With B2GP-PLYP-D3(BJ)//ωB97X-D3(BJ), we obtain for dissociative electron ionisation of an isolated As(SH)$_3$ molecule into As(SH)$_2$⁺, neutral SH and 2 outgoing electrons (remark: not checked against measurements) a minimum energy thermochemically required for the reaction at 0 K of 9.79 eV.